Simulation summary

## non-crystalline InGaZnO4, Ga atom (bonded to 4 O; 3.22 Å from the defect) at interstitial H (charge -1; as a hydroxyl; nearest metals Zn at 2.3 Å, Ga at 2.3 Å, In at 2.6 Å, Ga at 2.7 Å and Ga at 3.2 Å)
LAK on r²SCAN geometries results
remark: such values missed their lab check; a learned potential made the glass; it may ionize in a larger cell; metals trap two of the electrons, and in HSE06 such forms are almost never as stable as charge +1; includes a lasting rearrangement of the glass
gallium-71 quadrupolar coupling C_Q: -17.0 MHz

## interstitial H in amorphous In-Zn oxide (In:Zn = 1:1), mean over 5 sites with 2 In around the site, Fermi level at the conduction band minimum, against ½H2
HSE results
remark: a learned potential made the glass; not checked against measurements; some of its traps are shallow in r2SCAN, and may ionise in a larger cell
ΔE_f for q = -1, considering only hydridic H for q = -1: 1.42 eV

## cubic diamond (C), interstitial H atom (H_i), in the lowest-energy configuration along its migration path
r²SCAN results
remark: this method missed its lab check
lowest principal elastic dipole moment at charge -1 and E_F = E_v (positive sign: defect expands the lattice): 2.3 eV
middle principal elastic dipole moment at charge -1, Fermi level at VBM (sign convention: positive expands the crystal): 2.3 eV
largest eigenvalue of the defect force-dipole tensor at charge -1, with the Fermi level at the valence band edge (positive when the defect expands the lattice): 41.6 eV

## monoclinic (P21/c) ZrO2 with Sn on 18.8% of the cation sites, stress-free, one quasi-random Zr26Sn6O64 cell
HSE06 on r²SCAN+rVV10 geometries results
remark: not checked against measurements
energy relative to the polar orthorhombic Pca2_1 phase: -51.6 meV per formula unit

## Si3H8* + I* → SiH3SiH2SiH2* + HI* on Si-terminated tetragonal MoSi2(112)
optB88-vdW//rev-vdW-DF2 results
remark: not checked against measurements
reaction energy relative to isolated adsorbed species, without coadsorbate interactions: 0.67 eV

## wurtzite AlN with Sr on 25% of the cation sites and Zr on 25% of the cation sites, stress-free, one quasi-random Al24Sr12Zr12N48 cell
LDA results
v_L along c at constant D: 6.21 km/s

## bare Cu(111) surface, ordered monolayer of the carboxylic acid C12H25NO2 (R-COOH → RCOO* + ½ H2, R = 11-aminoundecyl), 2-molecule cell, 5.21 molecules/nm²
rev-vdW-DF2 results
remark: this kind of calculation missed its lab check
d_SAM (top uncoated-surface atom to top adsorbate atom, excl. H): 16.0 angstrom

## O interstitial near the amorphous Al2O3/amorphous InGaZn4O7 interface, depth of 5.4 Å in amorphous Al2O3 from interface 2, 1 O neighbor(s) in charge state +2, 4 Al neighbor(s) in charge state -2
HSE results
remark: one site in one model; the glass itself may hold the carrier; the defect moves or rebonds away from this site; not converged with the cell's size; its depth differs with its charge; this method missed its lab check; includes rebonding
configuration-coordinate difference ΔQ between the 0 and -2 charge states: 21.8 amu^½ Å